Q: What does LAK ΔSCF on r2SCAN geometries give for an O atom (of a hydroxyl; neighbours Zn at 1.99 Å (which has 4 O), Zn at 2.02 Å (4 O), Zn at 2.02 Å (3 O); H at 1.001 Å; 1.0 Å from the defect) at interstitial H (charge -1; as a hydroxyl; nearest metals Zn at 2.1 Å, Zn at 2.3 Å, Zn at 2.4 Å, In at 2.5 Å and In at 2.7 Å) in amorphous In-Ga-Zn oxide (In:Ga:Zn = 2:1:3) (remark: a learned potential made the glass; the structure isn't a minimum in HSE06; metals trap two of the electrons, and in HSE06 such forms are almost never as stable as charge +1; includes a lasting rearrangement of the glass; without the cell's charged background, about 0.2 eV higher per unit of positive charge)?
A: The O 1s XPS binding energy shift vs. the mean over O atoms in the defect-free film is 1.15 eV.

Q: What does PBEsol ΔSCF on r2SCAN+rVV10 geometries give for an O atom (bonded to C, and to Zr of the surface) of intact adsorbed tricarbonyl(1,3-cyclohexadiene)ruthenium on ZrO₂(1̄11) (monoclinic, hydroxylated, bridging OH at 4.5 nm⁻²) (coverage 0.75 per nm²) (remark: not checked against measurements)?
A: The core-level O 1s binding-energy shift (relative to O bonded to C in gaseous Ru(chd)(CO)3) is -0.55 eV.

Task: estimate the HSE06 ΔSCF on r2SCAN+rVV10 geometries result for an O atom (bonded to C, and to Hf of the surface) of intact adsorbed dicobalt hexacarbonyl tert-butylacetylene on F-terminated m-HfO₂(1̄11) (18.3 F nm⁻²) (coverage 0.76 per nm²) (remark: not checked against measurements; the surface is metastable, as it has a lower form; a bond of the surface opens; less sure, as electrons probably drifted into a level that the hole pulls down).
Answer: core-level O 1s binding-energy shift (relative to O bonded to C in gaseous CCTBA) 0.12 eV

Q: What does r2SCAN ΔSCF give for an O atom (neighbours Ga at 1.96 Å (which has 4 O), Zn at 1.97 Å (4 O), Zn at 2.14 Å (4 O), Zn at 2.14 Å (4 O); 1.78 Å from the defect) at an O vacancy (charge +2; the missing O was bonded to 1 Ga and 3 Zn; nearest metals Ga at 1.8 Å, Zn at 2.0 Å, Zn at 2.3 Å, Zn at 2.5 Å and Ga at 2.9 Å) in amorphous In-Ga-Zn oxide (In:Ga:Zn = 1:1:4) (remark: not checked against measurements; a learned potential made the glass; without the cell's charged background, about 0.2 eV higher per unit of positive charge)?
A: The O 1s XPS binding energy shift vs. the mean over O atoms in the defect-free film is 0.63 eV.

Task: estimate the HSE06 ΔSCF on r2SCAN geometries result for the O atom (of those within 4 Å) whose 1s level changes most at interstitial H (charge -1) in amorphous Ga-Zn-O with Ga:Zn = 2:1 (remark: not checked against measurements; a learned potential made the glass; without the cell's charged background, about 0.2 eV higher per unit of positive charge; some sites include a lasting rearrangement of the glass; most sites probably have a lower form).
Answer: mean O 1s core-level binding-energy shift over 32 sites (relative to the O mean in the defect-free film) -0.31 eV, O 1s core-level binding energy shift relative to the O average in the defect-free film (minimum over 32 sites) -1.13 eV, highest O 1s core-level shift among 32 sites, relative to the mean O 1s binding energy of the defect-free film 0.76 eV, ΔBE(O 1s) vs. the defect-free film's O mean, avg. of the 14 sites bonded to 2 Ga + 1 Zn -0.41 eV, ΔBE(O 1s) vs. the defect-free film's O mean, avg. of the 4 sites bonded to 2 Ga + 2 Zn -0.05 eV and mean O 1s core-level binding-energy shift over the 7 sites bonded to 3 Ga (relative to the O mean in the defect-free film) -0.01 eV

Q: What does LAK ΔSCF on r2SCAN geometries give for an O atom (of a hydroxyl; neighbours Ga at 1.93 Å (which has 5 O), In at 2.30 Å (6 O); H at 0.967 Å; 0.97 Å from the defect) at interstitial H (charge +1; as a hydroxyl; nearest metals Ga at 2.4 Å, In at 2.8 Å, Ga at 2.8 Å, Ga at 3.0 Å and In at 3.1 Å) in amorphous multicomponent oxide with In, Ga and Zn cations in a mole ratio of 1:4:1 (remark: a learned potential made the glass; without the cell's charged background, about 0.2 eV higher per unit of positive charge)?
A: The O 1s XPS binding energy shift vs. the mean over O atoms in the defect-free film is 1.58 eV.

Task: estimate the HSE06 ΔSCF on r2SCAN geometries result for an O atom (neighbours Ga at 2.04 Å (which has 5 O), In at 2.07 Å (5 O), In at 2.24 Å (4 O), In at 2.27 Å (5 O); 2.57 Å from the defect) at an O vacancy holding one H (charge -1; as H on metal; the missing O was bonded to 4 In; nearest metals In at 2.1 Å, In at 2.2 Å, In at 2.3 Å, In at 2.4 Å and Ga at 2.7 Å) in amorphous In-Ga-O with In:Ga = 2:1 (remark: not checked against measurements; a learned potential made the glass; it may ionize in a larger cell; metals trap two of the electrons, and in HSE06 such forms are almost never as stable as charge +1; without the cell's charged background, about 0.2 eV higher per unit of positive charge).
Answer: O 1s XPS binding energy shift vs. the mean over O atoms in the defect-free film -0.09 eV

Task: estimate the r2SCAN ΔSCF result for an O atom (of a hydroxyl; neighbours Ga at 1.95 Å (which has 6 O), In at 2.18 Å (6 O); H at 0.984 Å; 0.98 Å from the defect) at two interstitial H from a split H2 (charge 0; as one H on metal and a hydroxyl; the metals nearest to either H are In at 1.9 Å, In at 2.4 Å, Ga at 2.4 Å, In at 2.5 Å and In at 2.9 Å) in amorphous In-Ga-O with In:Ga = 3:1 (remark: a learned potential made the glass).
Answer: O 1s XPS binding energy shift vs. the mean over O atoms in the defect-free film 1.16 eV